First-principles data

[r2SCAN] Sc6RuZn5 (space group Cmmm, orthorhombic), (100) face, top layer Sc6RuZn5, then Sc6RuZn5: γ_surf = 1.5 J/m^2
[r2SCAN with HSE06 band edges] In6TeO12 (space group R-3): p-type doping limit above the VBM = 1.62 eV, n-type doping limit below the CBM = -0.89 eV